DFT results

| Crystal | Space group | Theory | Theoretical Eg [eV] |
|---|---|---|---|
| monoclinic Y₄N₂Te₃ | C2/m, No. 12 | HSE06 hybrid DFT | 1.1 |